First-principles data

monoclinic La3InO3 (C2/m, No. 12), neutral Vac_In center, 28-atom cell, μi = μi(pure element) by r²SCAN+D3(BJ)-ATM => formation energy 2.04 eV
tetragonal TiMo5Pt2 (P-4m2, No. 115), neutral H_i center, 32-atom cell, μi = μi(pure element) by r²SCAN+D3(BJ)+SOC (remark: doubtful: it includes the strain energy of another functional's geometry) => formation energy -0.04 eV
tetragonal Pd12Ag3Ge (P4/mmm, No. 123), neutral Ge_Pd center (site 2 of 5), 32-atom cell, μi = μi(pure element) by PBEsol => formation energy -0.74 eV
orthorhombic SrCaZnPAs (Cmc2_1, No. 36), neutral Vac_P center, 30-atom cell, μi = μi(pure element) by r2SCAN => formation energy 3.71 eV
monoclinic RbNa4I5 (C2/m, No. 12), neutral Na_i center, 30-atom cell, μi = μi(pure element) by LDA (remark: doubtful: it includes the strain energy of another functional's geometry) => formation energy 1.20 eV
La3Pt4Ge4 (Immm), neutral Pt interstitial, 33-atom cell, from the pure elements by r²SCAN+SOC (remark: doubtful: it includes the strain energy of another functional's geometry) => formation energy 0.00 eV
tetragonal Mo4Al3 (I4/mmm, No. 139), neutral Vac_Mo center (next to 6 Al and 8 Mo), Al-rich environment, 35 atoms per supercell by PBEsol => formation energy 2.71 eV
cubic V6MoAl (Pm-3, No. 200), neutral Mo_V center, 32-atom cell, μi = μi(pure element) by r2SCAN => formation energy -0.12 eV
Zr3TiS8, neutral Vac_S center (next to 1 Ti and 2 Zr) in a sheet, 36-atom cell, μi = μi(pure element) by r²SCAN+D3(BJ)-ATM (remark: doubtful: it includes the strain energy of another functional's geometry) => formation energy 2.51 eV
SrNiCu2 (R3m), neutral Cu vacancy (site 1 of 2), 32-atom cell, from the pure elements by r2SCAN => formation energy 1.51 eV
tetragonal Pt2AgGa2 (P4/mbm, No. 127), neutral Vac_Pt center, 30-atom cell, μi = μi(pure element) by PBEsol => formation energy 1.56 eV
tetragonal In2Ga3N5 (I-4m2, No. 119), neutral Cu_i center, 50-atom cell, μi = μi(pure element) by r2SCAN => formation energy 3.81 eV
CsAuI4O12 (C2), neutral I vacancy (site 2 of 2), 36-atom cell, from the pure elements by TM (remark: doubtful: it includes the strain energy of another functional's geometry) => formation energy 3.43 eV
triclinic ZnAl2Se3Te (P1, No. 1), neutral Zn_Se center (site 3 of 3), 35-atom cell, μi = μi(pure element) by r2SCAN => formation energy 3.84 eV
Hf3Pd2Al7 (C2/m), neutral Hf vacancy (16-fold site), 36-atom cell, from the pure elements by PBEsol (remark: doubtful: it relaxed to a cell whose proportions differ from the given one's by over 8%) => formation energy 3.48 eV
Ga8P6AsSb (Amm2), neutral P vacancy (site 3 of 3), 32-atom cell, from the pure elements by MS-B86bl (remark: doubtful: it includes the strain energy of another functional's geometry) => formation energy 3.43 eV
tetragonal Ta2Pt9Al (P4/mmm, No. 123), neutral Vac_Ta center, 24-atom cell, μi = μi(pure element) by BLYP (remark: doubtful: it includes the strain energy of another functional's geometry) => formation energy 0.01 eV
BaPdGe2 (R-3m), neutral Pd vacancy, 52-atom cell, from the pure elements by r²SCAN+SOC (remark: doubtful: it includes the strain energy of another functional's geometry) => formation energy 1.85 eV
tetragonal CrAu12In3 (P4/mmm, No. 123), neutral Vac_In center (site 1 of 2), 32-atom cell, μi = μi(pure element) by PBEsol => formation energy 0.87 eV
CaCu2Zn3 (P6/mmm), neutral Zn-on-Cu antisite, 36-atom cell, from the pure elements by HSE06 (remark: doubtful: it includes the strain energy of another functional's geometry) => formation energy 0.01 eV
monoclinic Li2MnTeO6 (C2, No. 5), neutral H_i center, 30-atom cell, μi = μi(pure element) by MS1 (remark: doubtful: it includes the strain energy of another functional's geometry) => formation energy 0.00 eV
orthorhombic TaMo2Si6 (C222, No. 21), neutral Vac_Si center (next to 2 Mo, 5 Si and 3 Ta), 36-atom cell, μi = μi(pure element) by r2SCAN => formation energy 1.87 eV
ScGaAlN3 (P63mc), neutral Sc-on-Ga antisite, 36-atom cell, from the pure elements by HSE06 (remark: doubtful: it includes the strain energy of another functional's geometry) => formation energy -2.49 eV
B4PAs2Sb (R3m), neutral B-on-Sb antisite, 32-atom cell, from the pure elements by HSE06 (remark: doubtful: it includes the strain energy of another functional's geometry) => formation energy 1.67 eV